{"formula": "tetragonal RhPdZn2", "sg": "P4/mmm, tetragonal", "xc": "DFT (r2SCAN)", "real part of the relative permittivity at 633 nm": -4.5, "optical dielectric constant (imaginary part, 633 nm)": 19}
{"formula": "monoclinic MnPd3Pt4", "sg": "C2/m, monoclinic", "xc": "DFT (r2SCAN)", "remark": "metallic, and in good metals electrons carry most of the heat", "Pugh's ductility index (B/G)": 3.30, "longitudinal wave speed cL [km/s]": 4.36, "transverse speed of sound [km/s]": 2.03, "Debye velocity [km/s]": 2.28, "θ_Debye [K]": 275, "minimum lattice thermal conductivity κ_min [W/m·K]": 0.77}
{"formula": "KCuPuBr5", "sg": "C2/c", "xc": "r2SCAN+U", "E above hull [meV/atom]": 46, "ρ [g/cm^3]": 4.49}
{"formula": "monoclinic C2H5AgN2O5", "sg": "P21, monoclinic", "xc": "r2SCAN+rVV10", "mean Ag Bader volume [Å³]": 18.9, "mean C Bader volume [Å³]": 5.9, "mean O Bader volume [Å³]": 14.1, "mean N Bader volume [Å³]": 8.8, "mean H Bader volume [Å³]": 3.4}